First-principles data

According to PET-MAD-S 1.6+D3(BJ) (machine-learned potential), Janus SnSSe (P3m1) has a formation energy from the elements of -0.50 eV/atom. According to MACE-MPA-0+D3(BJ) (machine-learned potential), CuNbS$_{3}$ (R3c) has a formation energy from the elements of -0.63 eV/atom. According to DFT (LDA), Sn$_{2}$OH$_{2}$ (C2/m) has a formation energy from the elements of -0.44 eV/atom. At the SCAN level, TiPt$_{2}$Pd (P4mm) (remark: doubtful: it includes the strain energy of another functional's geometry) shows a formation energy from the elements of -0.58 eV/atom. According to DFT-PBE, Ru$_{3}$Fe$_{3}$S$_{8}$ (R-3m) has a formation energy from the elements of -0.30 eV/atom. According to DFT (LDA), Sn$_{3}$CdZnSe$_{5}$ (Cm) has a formation energy from the elements of -0.38 eV/atom. At the PBEsol+D3(BJ) level, In$_{2}$Ga$_{5}$As$_{7}$ (Cm) (ordered, space group Cm, 48% unlike pairs) (remark: doubtful: it includes the strain energy of another functional's geometry) shows a formation energy from the elements of -0.19 eV/atom. At the PET-MAD-S 1.6 (machine-learned potential) level, Al2AsSb (P3m1) shows a formation energy from the elements of -0.39 eV/atom. At the DFT-r2SCAN level, AlLa2S6Sc (P4/mmm) shows a formation energy from the elements of -1.86 eV/atom. According to vdW-DF-cx, CaZnSn2O6 (R3) (remark: doubtful: it includes the strain energy of another functional's geometry) has a formation energy from the elements of -2.03 eV/atom. According to DFT-r2SCAN, cubic perovskite barium bismuth oxide has a formation energy from the elements of -2.01 eV/atom. According to DFT-PBE, In$_{4}$O$_{4}$SeTe (C2/m) has a formation energy from the elements of -1.05 eV/atom. At the DFT (LDA) level, SnGe (P6$_{3}$mc) shows a formation energy from the elements of 0.04 eV/atom. At the MACE-MPA-0 (machine-learned potential) level, LiY$_{2}$Si$_{2}$ (P4/mbm) shows a formation energy from the elements of -0.69 eV/atom. In experiments on InAsO4 (phase not stated), the formation enthalpy is -233.8 kcal/mol (298 K). According to DFT-PBE, indium orthoarsenate (InAsO$_{4}$) (Cmcm) (remark: doubtful: it includes the strain energy of another functional's geometry) has a formation energy from the elements of -1.34 eV/atom. At the optB88-vdW level, Zr$_{3}$NbN$_{4}$ (Imma) (remark: doubtful: it includes the strain energy of another functional's geometry) shows a formation energy from the elements of -1.81 eV/atom. According to PET-OMat-S (machine-learned potential), In$_{3}$Al$_{2}$P$_{5}$ (R3m) has a formation energy from the elements of -0.36 eV/atom. At the DFT-PBEsol level, CaIn2 (P63/mmc) shows a formation energy from the elements of -0.50 eV/atom. At the DFT-PBE level, Rb3K3Ag2O2 (Pmmm) shows a formation energy from the elements of -0.57 eV/atom. According to DFT-PBE, SiGe$_{9}$ (Imm2) has a formation energy from the elements of 0.01 eV/atom. At the PET-MAD-S 1.6 (machine-learned potential) level, Sn$_{5}$ZnP$_{2}$BiAs (Amm2) shows a formation energy from the elements of 0.22 eV/atom. At the PET-MAD-S 1.6 (machine-learned potential) level, TaNbC2 (P-6) shows a formation energy from the elements of -0.32 eV/atom. According to PBE+D4, LaLuAl$_{2}$O$_{6}$ (I-42m) (remark: doubtful: it includes the strain energy of another functional's geometry) has a formation energy from the elements of -3.34 eV/atom. At the DFT-r2SCAN level, MgHg$_{5}$S$_{3}$Se$_{3}$ (P3m1) (remark: doubtful) shows a formation energy from the elements of -0.43 eV/atom.